LAK gives monoclinic V₂NbCN₂ (Pm, no. 6) a N(E) within ~0.2 eV of EF of 0.212 states/eV per atom.
PBEsol predicts that cubic Co₂CrGa (Fm-3m, no. 225) has a N(E) within ~0.2 eV of EF of 1.007 states/eV per atom, a mean Fermi velocity ⟨vF⟩ of 1.306 10⁵ m/s, a spin polarisation near the Fermi level of 94.78 %, an arithmetic mean of the Voigt and Reuss shear moduli of 83.81 GPa, a VRH Young's modulus of 224.0 GPa and a c11 of 272.9 GPa.
r²SCAN gives monoclinic HfTiSi₂ (P2₁/m, no. 11) (biaxial ε∥ = +1.2%, (001) plane) a N(E) within ~0.2 eV of EF of 0.253 states/eV per atom, a strain-induced change in total energy of 3.997 meV atom⁻¹ and an avg. in-plane stress (+ = tension) of 3.460 GPa.
LDA predicts that breithauptite (NiSb) (P63/mmc) (-1% uniaxial strain along [0001]) has a N(E) within ~0.2 eV of EF of 0.489 states/eV per atom, a mean Fermi velocity ⟨vF⟩ of 6.210 10⁵ m/s, a strain-induced change in total energy of 1.095 meV atom⁻¹ and a uniaxial stress (+ tensile, − compressive) of -1.668 GPa.
PBE predicts that B2 LuAu (Pm-3m) has a N(E) within ~0.2 eV of EF of 0.484 states/eV per atom, a mean Fermi velocity ⟨vF⟩ of 7.191 10⁵ m/s, an arithmetic mean of the Voigt and Reuss shear moduli of 35.89 GPa, a VRH Young's modulus of 95.73 GPa, a c11 of 135.8 GPa and a c12 of 75.84 GPa.
LDA predicts that Nb2SiAs (P63/mmc) has a N(E) within ~0.2 eV of EF of 0.425 states/eV per atom.
MS2 predicts that trigonal WMoC (P3m1, no. 156) has a N(E) within ~0.2 eV of EF of 0.463 states/eV per atom and a mean Fermi velocity ⟨vF⟩ of 6.606 10⁵ m/s.
PBE gives fluorite-type scandium dihydride (Fm-3m, no. 225) a N(E) within ~0.2 eV of EF of 0.243 states/eV per atom, a mean Fermi velocity ⟨vF⟩ of 5.472 10⁵ m/s, a free-carrier plasma energy averaged over all directions of 4.643 eV and a ⟨ρλ⟩ (orientational average) of 12.73 10⁻¹⁶ Ω m².
WC gives tetragonal Ca₄InBi (P4mm, no. 99) a N(E) within ~0.2 eV of EF of 0.739 states/eV per atom.
LDA gives rammelsbergite (nickel diarsenide) (Pnnm, no. 58) a N(E) within ~0.2 eV of EF of 0.399 states/eV per atom and an energy relative to the C2/c phase of -146.7 meV atom⁻¹.
LAK predicts that orthorhombic Nb₃W₂Mo₂ (Fmm2, no. 42) (biaxial ε∥ = +1.5%, (001) plane) has a N(E) within ~0.2 eV of EF of 0.642 states/eV per atom.
PBEsol predicts that ε-Cu₃Sn (Pmmn, no. 59) (biaxial ε∥ = +1.2%, (001) plane) has a N(E) within ~0.2 eV of EF of 0.263 states/eV per atom, a strain-induced change in total energy of 1.752 meV atom⁻¹ and an avg. in-plane stress (+ = tension) of 1.794 GPa.